Compound, Symmetry, Functional, Result
ZnInMoF₆, "P312, #149", r2SCAN+U, average on-site harmonic force constant for zinc 169 N/m; average on-site harmonic force constant for indium 24 N/m; average on-site harmonic force constant for molybdenum 427 N/m; average on-site harmonic force constant for fluorine 104 N/m
Sr₂SnO₄, "Pbam, #55", r2SCAN, average on-site harmonic force constant for strontium 147 N/m; average on-site harmonic force constant for tin 359 N/m; average on-site harmonic force constant for oxygen 155 N/m